| Crystal | System | Theory | Remark | net charge of the reacting V atom from Bader analysis of the transition state [e] |
|---|---|---|---|---|
| SiO<sub>2</sub>(101) surface (α-cristobalite) bearing 4.9 OH/nm² as single silanols | reaction O-VO(OiPr)2* + H2O → O-VO(OH)(OiPr)* + iPrOH (co-reactant's ligand exchange; following O-H* + VO(OiPr)3 → O-VO(OiPr)2* + iPrOH; the grafted V is bonded to one O of the surface), A = 1.63 nm² per surface cell | r²SCAN+rVV10 | the reference surface relaxed to a lower form | 2.28 |